{"compound": "TiV3NiZn", "space_group": "I4/mmm", "method": "DFT-LDA", "theoretical bandgap energy [eV]": 0.0}
{"compound": "NiAgIn4", "space_group": "P4/mmm", "system": "at 1.5 GPa", "method": "DFT (PBEsol)", "lowest zone-center optical phonon frequency (negative if imaginary) [1/cm]": 76.93}
{"compound": "YAsTe", "space_group": "P4/nmm", "system": "at 3 GPa", "method": "hybrid DFT (HSE06)", "theoretical bandgap energy [eV]": 0.0}
{"compound": "Mg2HgZn2Te5", "space_group": "R3m", "system": "+6.75% shear strain between [0001] and [11-20]", "method": "MVS", "theoretical Eg^dir [eV]": 2.135}
{"compound": "IrRhZnSn", "space_group": "F-43m", "method": "DFT (PBEsol)", "average DOS within approximately ±0.2 eV of the Fermi level [states/eV per atom]": 0.546, "mean carrier speed at the Fermi energy [10⁵ m/s]": 3.984, "unscreened plasma energy averaged over polarisation directions [eV]": 5.034, "mean ρ0 × λ over crystal directions [10⁻¹⁶ Ω m²]": 13.73}
{"compound": "LaFeGa5", "space_group": "P4/mmm", "method": "GAM", "remark": "not the ground state; doubtful; without LO-TO splitting", "highest phonon wavenumber at q = 0 (without LO–TO splitting) [1/cm]": 255}
{"compound": "trilithium niobate", "space_group": "C2/m", "method": "hybrid DFT (HSE06)", "mean Nb-site bond distance (CN = 6) [Å]": 1.986}
{"compound": "CsRb3TeHI", "space_group": "Imm2", "system": "+3% shear strain between [100] and [010]", "method": "DFT (PBEsol)", "lowest zone-center optical phonon frequency (negative if imaginary) [1/cm]": 28.27, "average electronic part of the relative permittivity": 3.574, "long-wavelength refractive index n∞ averaged over polarisation directions": 1.890}